- bare β-Si₃N₄(0001) slab, etch step CF3I(g) → CF2 (on 1 N) + F (on 1 Si) + I (on 1 Si) (CF3I breaking its C-I bond), 1.50 nm² cell: rev-vdW-DF2//r²SCAN+rVV10 (remark: not checked against measurements; the surface is metastable, as it has a lower form) activation barrier (from the adsorbed state) 1.40 eV, transition-state energy (relative to the separated reactants) 0.21 eV, reverse barrier 4.94 eV